Simulation summary

8-formula-unit anatase TiO₂ cell containing 2 substitutional Sc_Ti and 2 interstitial Li_i, lowest-energy config. found, stress = 0, SG P1̄, ideal anatase axes, a ≤ b, single domain, const. strain, T = 0 K by r²SCAN+rVV10 with PBEsol's Born charges and ε∞ (remark: this method missed its lab check; functionals give different space groups) => mean static permittivity 68.6, static permittivity along a 43.7, static permittivity along b 141, static permittivity along c 21.5
rutile TiO₂ supercell (8 formula units) containing 2 interstitial Li plus 2 Ga substituting for Ti, lowest-energy configuration found, relaxed to zero stress, space group C2, ideal rutile axes with a ≤ b, single domain at 0 K and constant strain by PBEsol (remark: the same calculation in r2SCAN+rVV10 missed its lab check; functionals give different forms of the rutile cell; undoped rutile TiO2 comes out much too soft) => mean static permittivity 32.2, static permittivity along a 26.3, static permittivity along b 23.3, static permittivity along c 46.9
tetragonal P42/nmc Hf₀.₅Zr₀.₅O₂, in-plane lattice fixed to the polar phase's (101) plane at +1% biaxial strain, most stable orientation of this phase, one Hf₁₆Zr₁₆O₆₄ special quasirandom structure by r²SCAN+rVV10 (remark: this method missed its lab check) => mean static permittivity (at fixed strain) 62.2, static permittivity normal to the film (at fixed strain, with its fourfold axis at about 45° to the film's normal) 49.5, lowest principal static permittivity (at fixed strain) 17.4, middle principal static permittivity (at fixed strain) 80.3, highest principal static permittivity (at fixed strain) 88.9
rutile TiO₂ supercell (8 formula units) containing 1 oxygen vacancy and 2 Ga substituting for Ti, lowest-energy config. found, (110) film strained to match RuO₂, s.g. P1, ideal rutile axes a ≤ b, monodomain, 0 K, const. strain by LDA (remark: the same calculation in r2SCAN+rVV10 missed its lab check; for one orientation of the dopants; the cell is polar, so this may be a frozen ferroelectric's response; undoped rutile TiO2 comes out much too soft) => mean static permittivity 71.3, static permittivity normal to the film 74.1, static permittivity along a 60.7, static permittivity along b 83.1, static permittivity along c 70.0
rutile TiO₂ supercell (8 formula units) containing 1 interstitial H plus 1 Al substituting for Ti, lowest-energy site configuration examined, film of (001) orientation biaxially strained to -2%, P1 space group, axes as in ideal rutile with b ≥ a, single domain at 0 K with the cell held fixed by LDA (remark: the same calculation in r2SCAN+rVV10 missed its lab check; undoped rutile TiO2 comes out much too soft) => mean static permittivity 90.1, static permittivity normal to the film 101, static permittivity along a 71.0, static permittivity along b 98.2, static permittivity along c 101
monoclinic (P21/c) ZrO2 with Mg on 3.12% of the cation sites and Ta on 6.25% of the cation sites, stress-free, one quasi-random Zr29Ta2MgO64 cell by LDA => mean static permittivity (at fixed strain) 19.8, lowest principal static permittivity (at fixed strain) 16.1, middle principal static permittivity (at fixed strain) 20.7, highest principal static permittivity (at fixed strain) 22.6
rutile TiO₂ codoped with 1 Lu_Ti and 1 F_O per 8 f.u., Imm2 symmetry, lowest in energy of the configurations tested, zero-stress cell, axes as in ideal rutile (a ≤ b), single domain at constant strain and 0 K by r²SCAN+rVV10 with PBEsol's Born charges and ε∞ (remark: this method missed its lab check; undoped rutile TiO2 comes out much too soft) => mean static permittivity 90.5, static permittivity along a 94.9, static permittivity along b 94.9, static permittivity along c 81.7
ZrO₂:(Al,Ta) in the polar Pca2₁ phase, on 6.25% and 6.25% of cation sites respectively, film orientation (001), 0% biaxial strain, Zr₂₈Al₂Ta₂O₆₄ simulation cell, one quasi-random structure by PBEsol (remark: not checked against measurements) => mean static permittivity (at fixed strain) 26.9, static permittivity normal to the film (at fixed strain) 29.7, mean optical permittivity 5.46, static permittivity along the long axis a (at fixed strain) 21.8, static permittivity along b (at fixed strain) 29.3, static permittivity along the polar axis c (at fixed strain) 29.7
polar orthorhombic (Pca21) HfO₂ with Ca on 6.25% of the cation sites and compensating vacancies on 3.12% of the O sites, film orientation (001), 0% biaxial strain, Hf₃₀Ca₂O₆₂ simulation cell, one quasi-random structure by r²SCAN (remark: not checked against measurements) => mean static permittivity (at fixed strain) 21.3, static permittivity normal to the film (at fixed strain) 22.6, mean optical permittivity 4.58, static permittivity along the long axis a (at fixed strain) 19.2, static permittivity along b (at fixed strain) 22.1, static permittivity along the polar axis c (at fixed strain) 22.6
Ruddlesden-Popper Ca3Zr2O7, (001) film at -2% biaxial strain, space group Cmc21, the ideal Ruddlesden-Popper cell's axes a ≤ b, single domain at 0 K and fixed strain by r²SCAN+rVV10 with PBEsol's Born charges and ε∞ (remark: not checked against measurements) => mean static permittivity 25.5, static permittivity normal to the film 26.7, static permittivity along a 24.9, static permittivity along b 24.9, static permittivity along c 26.7
charge-compensated Al/Sc co-doped polar orthorhombic HfO₂ (Pca2_1) with Al on 6.25% and Sc on 6.25% of cation sites and vacancies on 3.12% of O sites, zero stress, one Hf₂₈Al₂Sc₂O₆₂ special quasirandom structure (SQS) by r²SCAN => mean static permittivity (at fixed strain) 31.9, static permittivity along the long axis a (at fixed strain) 19.9, static permittivity along b (at fixed strain) 28.2, static permittivity along the polar axis c (at fixed strain) 47.7
titanium-doped HfO₂ in the polar Pca2_1 phase, Ti on 6.25% of cation sites, film orientation (111), 0% biaxial strain, Hf₃₀Ti₂O₆₄ simulation cell, one quasi-random structure by r²SCAN+rVV10 (remark: not checked against measurements) => mean static permittivity (at fixed strain) 23.0, static permittivity normal to the film (at fixed strain) 22.8, mean optical permittivity 4.87, static permittivity along the long axis a (at fixed strain) 20.3, static permittivity along b (at fixed strain) 25.1, static permittivity along the polar axis c (at fixed strain) 23.5
aluminum and niobium co-doped HfO₂, monoclinic P21/c polymorph, 6.25% and 6.25% of cation sites respectively, in-plane lattice fixed to the polar phase's (001) plane at 0% biaxial strain, most stable orientation of this phase, one Hf₂₈Al₂Nb₂O₆₄ special quasirandom structure by PBEsol (remark: not checked against measurements) => mean static permittivity (at fixed strain) 19.6, static permittivity normal to the film (at fixed strain, with its long axis along the film's normal and its twofold axis in the film's plane) 16.2, mean optical permittivity 5.06, lowest principal static permittivity (at fixed strain) 16.0, middle principal static permittivity (at fixed strain) 21.4, highest principal static permittivity (at fixed strain) 21.4
Sr-doped m-Hf₀.₅Zr₀.₅O₂ (P21/c), 6.25 cat% Sr, with 3.12% compensating O vacancies, in-plane lattice fixed to the polar phase's (001) plane at -2% biaxial strain, most stable orientation of this phase, one Hf₁₅Zr₁₅Sr₂O₆₂ special quasirandom structure by r²SCAN (remark: not checked against measurements) => mean static permittivity (at fixed strain) 18.3, static permittivity normal to the film (at fixed strain, with its long axis along the film's normal and its twofold axis in the film's plane) 16.0, mean optical permittivity 4.63, lowest principal static permittivity (at fixed strain) 15.5, middle principal static permittivity (at fixed strain) 19.3, highest principal static permittivity (at fixed strain) 20.1
polar orthorhombic (Pca21) Hf₀.₂₅Zr₀.₇₅O₂ with Sr on 3.12% of the cation sites and compensating vacancies on 1.56% of the O sites, zero stress, one Zr₂₄Hf₇SrO₆₃ special quasirandom structure (SQS) by LDA => mean static permittivity (at fixed strain) 24.0, static permittivity along the long axis a (at fixed strain) 20.9, static permittivity along b (at fixed strain) 25.5, static permittivity along the polar axis c (at fixed strain) 25.6
m-Hf₀.₅Zr₀.₅O₂ (space group P21/c) with substitutional La at 12.5% and Si at 6.25% of cation sites plus charge-compensating vacancies at 3.12% of O sites, zero stress, one Hf₁₃Zr₁₃La₄Si₂O₆₂ special quasirandom structure (SQS) by PBEsol => mean static permittivity (at fixed strain) 20.4, lowest principal static permittivity (at fixed strain) 18.2, middle principal static permittivity (at fixed strain) 20.4, highest principal static permittivity (at fixed strain) 22.5
m-phase Hf₀.₅Zr₀.₅O₂ (P21/c), Al dopant at 6.25% of cation sites, O vacancies at 1.56% (charge-compensating) and 1.56% (uncompensated) of O sites, zero stress, one Hf₁₅Zr₁₅Al₂O₆₂ special quasirandom structure (SQS) by HSE06 (remark: not checked against measurements) => mean static permittivity (at fixed strain) 17.7, mean optical permittivity 4.48, lowest principal static permittivity (at fixed strain) 15.0, middle principal static permittivity (at fixed strain) 18.2, highest principal static permittivity (at fixed strain) 19.8
CaHfO₃ crystallized in a perovskite lattice, +2% biaxial strain in the (110) film plane, Pnma symmetry, pseudocubic axes a ≤ b, one domain, cell shape and volume fixed, 0 K by LDA (remark: not checked against measurements) => mean static permittivity 35.2, static permittivity normal to the film 25.0, static permittivity along a 24.3, static permittivity along b 24.3, static permittivity along c 57.2
perovskite SrHfO₃ supercell of 8 formula units with 1 Hf replaced by Y and 1 H added interstitially, minimum-energy configuration among those sampled, fully optimized, P1 symmetry, a ≤ b ≤ c in pseudocubic notation, monodomain, clamped-cell response at 0 K by LDA (remark: the same calculation in r2SCAN+rVV10 missed its lab check) => mean static permittivity 28.2, static permittivity along a 27.8, static permittivity along b 27.5, static permittivity along c 29.3
polar orthorhombic (Pca21) Hf₀.₅Zr₀.₅O₂ with Er on 18.8% of the cation sites and compensating vacancies on 4.69% of the O sites, zero stress, one Hf₁₃Zr₁₃Er₆O₆₁ special quasirandom structure (SQS) by LDA (remark: the polar phase is strongly distorted; a more distorted form of the stress-free polar phase is lower) => mean static permittivity (at fixed strain) 31.3, static permittivity along the long axis a (at fixed strain) 21.4, static permittivity along b (at fixed strain) 25.2, static permittivity along the polar axis c (at fixed strain) 47.4
polar orthorhombic (Pca21) HfO2, (111) film at 0% biaxial strain by r²SCAN+rVV10 (remark: not checked against measurements) => mean static permittivity (at fixed strain) 20.9, static permittivity normal to the film (at fixed strain) 21.0, mean optical permittivity 4.73, static permittivity along the long axis a (at fixed strain) 18.7, static permittivity along b (at fixed strain) 22.8, static permittivity along the polar axis c (at fixed strain) 21.3
tetragonal (P42/nmc) Hf0.5Zr0.5O2 with N on 1.56% of the anion sites and F on 1.56% of the anion sites, stress-free, one quasi-random Hf16Zr16O62NF cell by r²SCAN (remark: the same calculation in r2SCAN+rVV10 missed its lab check; the tetragonal cell is distorted, and is tetragonal only on average; functionals disagree widely) => mean static permittivity (at fixed strain) 36.8, lowest principal static permittivity (at fixed strain) 19.0, middle principal static permittivity (at fixed strain) 38.3, highest principal static permittivity (at fixed strain) 53.0
SrTiO₃ (perovskite, 4 f.u. cell, 1 Ba in place of Sr), (001) film clamped to the lattice of LaNiO3, space group Cmm2, pseudocubic axes a ≤ b, single domain at 0 K and fixed strain by PBEsol (remark: the same calculation in r2SCAN+rVV10 missed its lab check; for one orientation of the dopants; the cell is polar, so this may be a frozen ferroelectric's response; omits the quantum motion that keeps real SrTiO3 non-polar) => mean static permittivity 64.5, static permittivity normal to the film 34.7, static permittivity along a 70.0, static permittivity along b 88.8, static permittivity along c 34.7
tetragonal (P42/nmc) Hf0.5Zr0.5O2 with Ga on 12.5% of the cation sites and compensating vacancies on 3.12% of the O sites, stress-free, one quasi-random Hf14Zr14Ga4O62 cell by HSE06 (remark: the same calculation in r2SCAN+rVV10 missed its lab check; the tetragonal cell is distorted, and is tetragonal only on average) => mean static permittivity (at fixed strain) 26.5, lowest principal static permittivity (at fixed strain) 22.0, middle principal static permittivity (at fixed strain) 27.4, highest principal static permittivity (at fixed strain) 30.1
tetragonal (P42/nmc) ZrO2 with La on 6.25% of the cation sites and compensating vacancies on 1.56% of the O sites, with the dopants filling adjacent cation planes in turn, normal to the polar phase's b axis, stress-free, Zr30La2O63 cell by r²SCAN (remark: the same calculation in r2SCAN+rVV10 missed its lab check; the tetragonal cell is distorted, and is tetragonal only on average) => mean static permittivity (at fixed strain) 47.3, lowest principal static permittivity (at fixed strain) 22.9, middle principal static permittivity (at fixed strain) 51.9, highest principal static permittivity (at fixed strain) 67.0
Y/Al co-doped SrTiO₃ perovskite (4 Y replacing Sr and 4 Al replacing Ti per 8 f.u.), 1 SQS cell, unstressed, sp. gr. P1, apc ≤ bpc ≤ cpc, monodomain, 0 K, const. strain by PBEsol (remark: the same calculation in r2SCAN+rVV10 missed its lab check; the cell is polar, so this may be a frozen ferroelectric's response; omits the quantum motion that keeps real SrTiO3 non-polar) => mean static permittivity 48.5, static permittivity along a 55.1, static permittivity along b 44.9, static permittivity along c 45.5
tetragonal Hf₀.₅Zr₀.₅O₂ in P42/nmc with La at 3.12% and Al at 3.12% of the cation sites and O vacancies at 1.56% of the O sites for charge neutrality, zero stress, one Hf₁₅Zr₁₅LaAlO₆₃ special quasirandom structure (SQS) by r²SCAN+rVV10 (remark: this method missed its lab check; the tetragonal cell is distorted, and is tetragonal only on average; the cell is held, and may deform if free) => mean static permittivity (at fixed strain) 35.6, lowest principal static permittivity (at fixed strain) 26.2, middle principal static permittivity (at fixed strain) 30.9, highest principal static permittivity (at fixed strain) 49.8
perovskite-type SrTiO₃ with 2 Sc on the Ti sublattice and 1 vacancy on the O sublattice per 8 formula units, 0 K clamped monodomain response, lowest-energy atomic arrangement found, zero-stress geometry in Pm, axes apc ≤ bpc ≤ cpc by LDA (remark: the same calculation in r2SCAN+rVV10 missed its lab check; a very soft mode makes the permittivity uncertain along one axis; the cell is polar, so this may be a frozen ferroelectric's response; its symmetry isn't settled; omits the quantum motion that keeps real SrTiO3 non-polar) => mean static permittivity 276, static permittivity along a 162, static permittivity along b 610, static permittivity along c 61.1
HfO₂ in the tetragonal P42/nmc phase with 6.25% silicon substitution on the cation sublattice, in-plane lattice fixed to the polar phase's (111) plane at -1% biaxial strain, most stable orientation of this phase, one Hf₃₀Si₂O₆₄ special quasirandom structure by LDA (remark: the same calculation in r2SCAN+rVV10 missed its lab check; the tetragonal cell is distorted, and is tetragonal only on average; linear only in small fields; functionals disagree widely) => mean static permittivity (at fixed strain) 48.1, static permittivity normal to the film (at fixed strain, with its fourfold axis at about 55° to the film's normal) 76.3, lowest principal static permittivity (at fixed strain) 19.6, middle principal static permittivity (at fixed strain) 36.2, highest principal static permittivity (at fixed strain) 88.6
polar orthorhombic (Pca21) Hf₀.₅Zr₀.₅O₂ with Sr on 3.12% of the cation sites and compensating vacancies on 1.56% of the O sites, film orientation (111), +2% biaxial strain, Zr₁₆Hf₁₅SrO₆₃ simulation cell, one quasi-random structure by PBEsol (remark: not checked against measurements) => mean static permittivity (at fixed strain) 27.1, static permittivity normal to the film (at fixed strain) 25.7, mean optical permittivity 5.26, static permittivity along the long axis a (at fixed strain) 23.1, static permittivity along b (at fixed strain) 29.2, static permittivity along the polar axis c (at fixed strain) 29.1
monoclinic (P21/c) ZrO2 with Ge on 6.25% of the cation sites, clamped to the polar phase's (001) plane at +3% biaxial strain, in its own lowest orientation, one quasi-random Zr30Ge2O64 cell by r²SCAN+rVV10 (remark: not checked against measurements) => mean static permittivity (at fixed strain) 19.8, static permittivity normal to the film (at fixed strain, with its long axis in the film's plane and its twofold axis in the film's plane) 21.7, mean optical permittivity 4.82, lowest principal static permittivity (at fixed strain) 16.9, middle principal static permittivity (at fixed strain) 20.8, highest principal static permittivity (at fixed strain) 21.8
Zn-doped m-ZrO₂ (P21/c), 3.12 cat% Zn, with 1.56% compensating O vacancies, zero stress, one Zr₃₁ZnO₆₃ special quasirandom structure (SQS) by r²SCAN => mean static permittivity (at fixed strain) 20.0, lowest principal static permittivity (at fixed strain) 16.7, middle principal static permittivity (at fixed strain) 20.9, highest principal static permittivity (at fixed strain) 22.3